Simulation summary

Q: What does r²SCAN give for LaMg<sub>8</sub>Ni<sub>4</sub> (No. 139)?
A: The smallest nickel–nickel separation d<sub>min</sub> is 2.69 Å, the first-neighbor distance r(Mg–Ni) is 2.70 Å and the first-neighbor distance r(La–Mg) is 3.16 Å.